DFT (r2SCAN) gives Bi2MgGeO6 (#146) a net magnetic moment μ of 0.00 μB per atom.
r2SCAN+D4 gives RhPS4 (#12) a static k value of 10.2.